Simulation summary

[r2SCAN+rVV10] PtWSe4 in C2/m: formation energy = -0.26 eV/atom
[rSCAN] Pb3SSe2 in P-3m1 (remark: doubtful: it includes the strain energy of another functional's geometry): formation energy = -0.67 eV/atom